compound	case	method	remark	result
Nb(NH$_{2}$)$_{2}$Cl$_{3}$ + NH$_{3}$ → Nb(NH$_{2}$)$_{3}$Cl$_{2}$ + HCl protolysis transition state in the gas phase	on the S = 0 spin surface	ωB97X-D3(BJ)	-	magnitude of the imaginary frequency 479 cm-1; total Hirshfeld charge on the first reactant's atoms -0.03 e
a-In-W-O (In:W = 5:1) containing an H_i defect	charge state +1, H forms a hydroxyl on an O with three In neighbours (2.22, 2.28, 2.38 Å), nearest other O 2.23 Å from H	r²SCAN	a learned potential made the glass; this method's wavenumbers just missed their lab check	harmonic O-H stretch wavenumber 3654 cm-1; O-H bond length 0.972 Å; Bader charge of H 0.60 e
amorphous In-Ga-Zn oxide (In:Ga:Zn = 3:2:1)	O atom (neighbours Ga at 1.87 Å (which has 4 O), Zn at 1.91 Å (3 O), In at 2.18 Å (5 O), In at 2.48 Å (6 O); 2.47 Å from the defect) at an O vacancy (charge +2; the missing O was bonded to 2 In, 1 Ga and 1 Zn; nearest metals In at 2.3 Å, In at 2.3 Å, Ga at 2.3 Å, Zn at 2.4 Å and Ga at 3.6 Å)	LAK ΔSCF on r²SCAN geometries	not checked against measurements; a learned potential made the glass; includes a lasting rearrangement of the glass; without the cell's charged background, about 0.2 eV higher per unit of positive charge	core-level O 1s binding-energy shift (relative to its element's mean in the defect-free film) 1.47 eV
otherwise bare AlSb(110)	reaction PH3(g) + CH3* → PH2* + CH4(g) (exchange with a surface group; the molecule's H atom bonds to the surface group's C atom, and the rest of the molecule stays on the surface) at a surface Al atom, H on an adjacent Sb, 1.61 nm² surface cell	r²SCAN+rVV10	-	zero-point correction to the activation barrier (from the adsorbed state) -0.08 eV; zero-point correction to the transition-state energy (relative to the separated reactants) 0.00 eV; zero-point correction to the adsorption energy before reaction 0.07 eV; zero-point correction to the reaction energy (from the separated reactants to the separated products) 0.07 eV